First-principles data

At the DFT-r2SCAN level, a substitutionally disordered alloy of CaSnxZr1−xO3 (x = 0.5) (Pnma, orthorhombic) shows a mixing energy of -3.5 meV/atom, an interaction parameter of -0.069 eV per shared site, a density of 5.07 g/cm³ and a volume above Vegard's law of 0.1 %.